Crystal; Case; Method; Remark; eQV_zz/h at the ⁷⁵As nucleus [MHz]
GaAs; Ga-site Au (AuGa), charge +1, spin 3/2, about C3v symmetry, nucleus: As with 3 Ga at 2.46 to 2.47 Å and 1 Au at 2.53 Å, 2.53 Å from the atom with the most spin; r2SCAN on HSE06 geometries; "the ground state is unsure; rough, as it's sensitive to the k-mesh"; 78.0